Compound, Space group, Functional, Remark, Formation energy [eV per atom]
GaAl6As7, R3m, DFT-PBE, -, -0.47
BaCaCu2Se4, P4/mmm, DFT-PBE, -, -0.95
SnGe2Se3, I4/mmm, DFT (r2SCAN), doubtful: it includes the strain energy of another functional's geometry, -0.21
LiNi4Au2Cd, Pmmm, PET-OMat-S (machine-learned potential), -, 0.09